Computed values

compound & symmetry & system & theory & remark & mean nearest-neighbor separation [Å] & geometric slab thickness excluding atomic radii [Å] & minimum nearest-neighbour distance [Å] \\
\hline
TaNiCu & P$\bar{6}$m2, #187 & (11$\bar{2}$0) face, 10.3 Å film & r2SCAN meta-GGA & - & 2.476 & 8.562 & 2.369 \\
Mn5Ge & Cmmm & (100) surface, 7.4 Å film & DFT (PBEsol) & doubtful & 2.357 & 5.802 & 2.293 \\
Cd$_{3}$Zn$_{2}$SSe$_{4}$ & R3m, #160 & (11$\bar{2}$0) face, 6.2 Å film & HSE06 hybrid DFT & - & 2.479 & 4.728 & 2.393 \\
NiBi3 & Pnma & (010) surface, 6.1 Å film & DFT (PBEsol) & - & 2.598 & 4.952 & 2.472 \\